DFT results

Compound, Space group, System, Method, Result
c-BP, -, Pt_B, HSE06, "shortest Pt–P bond length, q = 0 2.19 Å; off-center distance of the Pt dopant, charge state 0 0.23 Å; shortest Pt–P bond length, q = -1 2.19 Å; off-center distance of the Pt dopant, charge state -1 0.18 Å"
ordered Ga0.25Al0.75P, P-43m, "Pt_Al, an ordered alloy", HSE06, "shortest Pt–P bond length, q = +2 2.31 Å; off-center distance of the Pt dopant, charge state +2 0.05 Å; shortest Pt–P bond length, q = +1 2.32 Å; off-center distance of the Pt dopant, charge state +1 0.10 Å; shortest Pt–P bond length, q = 0 2.32 Å; off-center distance of the Pt dopant, charge state 0 0.18 Å"